{"formula": "AgBaAs", "sg": "P6_3/mmc", "case": "(11-20) surface plane, 4.6 Å thick layer", "xc": "r2SCAN meta-GGA", "mean distance to the nearest neighbour [Å]": 2.778, "distance between the film's outermost nuclei [Å]": 2.177, "shortest distance between two atoms [Å]": 2.531}
{"formula": "NbP", "sg": "P-6m2", "case": "O_i[0] center, 36-atom host supercell", "xc": "GGA-PBEsol", "largest shift of a host atom [Å]": 0.105}
{"formula": "TiCoNi2Si2", "sg": "Pmc21", "case": "neutral Si vacancy (next to 1 Co, 4 Ni and 4 Ti), 24-atom cell", "xc": "DFT-LDA", "mean outward shift of the defect site's first shell of neighbours [Å]": -0.127, "largest shift of a host atom [Å]": 0.461}
{"formula": "rhombohedral LaOF", "case": "Cu_i[0] center, vs. pure elements, 24 atoms/cell", "xc": "SevenNet-l3i5 (machine-learned potential)", "defect formation energy [eV]": 4.10}
{"formula": "Al6As2PSb3", "sg": "Cm", "xc": "GGA-PBEsol", "lattice constant a [Å]": 7.205, "lattice constant b [Å]": 12.48, "lattice constant c [Å]": 7.230, "density [g/cm³]": 3.834, "mean distance to the nearest neighbour [Å]": 2.480, "β of the conventional cell [°]": 109.4}
{"formula": "InTi2N MAX phase", "case": "V_Ti[0] center, vs. pure elements, 32 atoms/cell", "xc": "SevenNet-l3i5 (machine-learned potential)", "defect formation energy [eV]": 2.29}
{"formula": "ordered ThSi0.5Ge0.5", "sg": "Pmc2_1", "case": "(010) surface plane, 5.9 Å thick layer", "xc": "r2SCAN meta-GGA", "surface energy [J/m2]": 1.45}
{"formula": "InGa2Al3Sb6", "sg": "C2", "case": "(100) surface, 6.7 Å film", "xc": "DFT-LDA", "ionization energy [eV]": 5.10}
{"formula": "HgZnS2", "sg": "Cm", "case": "neutral S vacancy (next to 3 Hg and 1 Zn), under +0.5% of biaxial strain in the (10-10) plane (on the ordered crystal's own axes), 32-atom cell, from the pure elements", "xc": "PET-OMat-S+D3(BJ) (machine-learned potential)", "defect formation energy [eV]": 0.89}
{"formula": "clausthalite (PbSe)", "case": "(110) surface plane, 4.4 Å thick layer", "xc": "GGA-PBEsol", "electron affinity [eV]": 3.29, "observed": "PbSe (Fm-3m): electron affinity 4.2 eV"}
{"formula": "GaP", "case": "slab model of the (0001) surface, thickness ≈ 13 Å, In substituted for the outermost Ga", "xc": "GGA-PBE", "work function [eV]": 4.80}
{"formula": "ordered W0.5Mo0.5O3", "sg": "Pm", "case": "two-dimensional crystal, 2L", "xc": "GGA-PBE", "remark": "doubtful", "electron affinity [eV]": 7.01}
{"formula": "ScBN2", "sg": "C2/m", "case": "(001) surface, 9.9 Å film", "xc": "GGA-PBE", "work function [eV]": 4.31}
{"formula": "ordered GaSe0.25S0.75", "sg": "Cm", "case": "two-dimensional crystal, 3L", "xc": "r2SCAN+D3(BJ)", "cleavage energy [J/m2]": 0.28}
{"formula": "BiTlTe2", "case": "slab model of the (11-20) surface, thickness ≈ 11 Å, Lu substituted for the outermost Bi", "xc": "GGA-PBE", "computed band gap [eV]": 0.43}
{"formula": "hexagonal Pd2Ge", "sg": "P-62m", "case": "(10-10) surface plane, 5.8 Å thick layer", "xc": "GGA-PBEsol", "work function [eV]": 4.74}